DFT results

| formula | space group | method | mean distance from the Ti site to its 9 nearest neighbours [Å] |
|---|---|---|---|
| TiSiP2 | Pm | GGA-PBEsol | 2.616 |
| Cu2TiSe3 | C2/m | r2SCAN meta-GGA | 2.697 |